Calculated properties

Compound & Space group & Case & Functional & E$_{vac}$ − E$_{VBM}$ [eV] \\
\hline
BeZn3S3Se & R3m & (11-20) surface, 5.6 Å film & DFT (PBEsol) & 6.03 \\